Computed values

Q: What does r2SCAN give for Cu2CdSnSe2S2 (space group C2, no. 5)?
A: The band-gap shift per unit pressure is 37.4 meV/GPa, the computed dE_g/d ln V is -2.46 eV, the computed rate of change of the minimum vertical gap with the natural logarithm of volume is -2.46 eV and the inverse volume compressibility is 65.7 GPa.

Q: What does r2SCAN+rVV10 give for Cs3SmP2S8 (space group P2_1/c, no. 14) (remark: 4f levels left out)?
A: The band-gap shift per unit pressure is -52.2 meV/GPa, the computed dE_g/d ln V is 1.12 eV, the computed rate of change of the minimum vertical gap with the natural logarithm of volume is 1.13 eV and the inverse volume compressibility is 21.5 GPa.

Task: estimate the r2SCAN+rVV10 result for pyrite-type CdSe2 (space group Pa-3).
Answer: band-gap shift per unit pressure 9.2 meV/GPa, computed dE_g/d ln V -0.56 eV, computed rate of change of the minimum vertical gap with the natural logarithm of volume -1.37 eV and inverse volume compressibility 60.5 GPa

Q: What does r2SCAN+rVV10 give for Sr3As2O (space group Pbam, no. 55)?
A: The band-gap shift per unit pressure is -26.7 meV/GPa, the computed dE_g/d ln V is 1.24 eV and the inverse volume compressibility is 46.5 GPa.